DFT results

Q: What does HSE06 hybrid DFT give for IrRhZn4Si2(11-20) surface (space group P-6m2, hexagonal) (4.0 Å slab)?
A: The calculated E_g is 0.00 eV.

Q: What does HSE06 hybrid DFT give for Ti3IrRh2(110) surface (space group P4/mmm, tetragonal) (8.2 Å slab)?
A: The calculated E_g is 0.00 eV.

Q: What does HSE06 hybrid DFT give for titanium monosulfide(110) surface (space group I4_1md, tetragonal) (11.3 Å slab)?
A: The calculated E_g is 0.52 eV.

Task: estimate the SCAN+rVV10 result for MgHfPt2Sb2(110) surface (space group I-42d, tetragonal) (6.7 Å slab).
Answer: calculated E_g 0.00 eV

Task: estimate the GAM result for the (101) surface of Mg2Sc2Ir4B (space group I4/mmm) (18.7 Å film).
Answer: calculated E_g 0.00 eV

Task: estimate the BLYP+D3 result for Cu2Al2SeTe3 (space group Cm).
Answer: calculated E_g 0.38 eV

Task: estimate the HISS result for ZrRhCuSi2(100) surface (space group I-4m2, tetragonal) (5.6 Å slab).
Answer: calculated E_g 0.00 eV

Q: What does HSE06 hybrid DFT give for the (101) surface of Ta4PtNi (space group P4/mcc) (7.8 Å film)?
A: The calculated E_g is 0.00 eV.

Q: What does HSE06 hybrid DFT give for Ir2Si(010) surface (space group Pnma, orthorhombic) (6.0 Å slab)?
A: The calculated E_g is 0.00 eV.

Q: What does HISS give for a freestanding sheet of In3Ga3SeTe5 (space group Cm, monoclinic) (2 ML)?
A: The calculated E_g is 2.08 eV.

Task: estimate the HSE06 hybrid DFT result for Ti2Rh (space group I4/mmm, tetragonal).
Answer: calculated E_g 0.00 eV
When Ti2Rh (phase not stated) is measured, the band gap is 0 eV (a metal, no gap).

Task: estimate the HISS result for Nb4Sn3(101) surface (space group I4/mmm, tetragonal) (7.0 Å slab).
Answer: calculated E_g 0.00 eV

Q: What does HSE06 hybrid DFT give for MgScNi (space group P-62m, hexagonal)?
A: The calculated E_g is 0.00 eV.

Q: What does OFR2 give for YIr2GaSi (space group P4/nmm)?
A: The calculated E_g is 0.00 eV.

Task: estimate the r2SCAN meta-GGA result for Ni3Sn2Sb(100) surface (space group Cmcm, orthorhombic) (5.9 Å slab).
Answer: calculated E_g 0.00 eV

Task: estimate the HSE06 hybrid DFT result for Au2Sb (space group P6_3/mmc, hexagonal).
Answer: calculated E_g 0.00 eV

Q: What does r2SCAN meta-GGA give for Ba2LaRh(100) surface (space group P4/nmm, tetragonal) (12.3 Å slab)?
A: The calculated E_g is 0.00 eV.

Q: What does HSEsol give for a sheet of Sb4STe5 (space group Cm) (3 layers)?
A: The calculated E_g is 0.29 eV.

Task: estimate the r2SCAN meta-GGA result for LaYAu4 (space group P4/mmm).
Answer: calculated E_g 0.00 eV

Q: What does HSE06 hybrid DFT give for Ti3SiO8 (space group Immm, orthorhombic)?
A: The calculated E_g is 3.15 eV.

Task: estimate the r2SCAN+D3(BJ) result for the (110) surface of Fr2Se3 (space group Cmc21) (13.0 Å film).
Answer: calculated E_g 1.32 eV

Q: What does RS-DDH give for Mg3Sn5O8 (space group P4mm, tetragonal)?
A: The calculated E_g is 2.04 eV.

Task: estimate the v2-sregTM result for Ba2Au (space group Fd-3m, cubic).
Answer: calculated E_g 0.00 eV

Q: What does HISS+SOC give for half-Heusler lithium zinc arsenide (space group F-43m, cubic)?
A: The calculated E_g is 1.79 eV.
When it is measured, the band gap is 1.5 eV (direct).